crystal & space group & system & method & density of states within about 0.2 eV of the Fermi level [states/eV per atom] \\
\hline
TaSn$_2$(11-20) slab & P6$_2$22, hexagonal & 11.6 Å thick film & DFT (r2SCAN) & 0.540 \\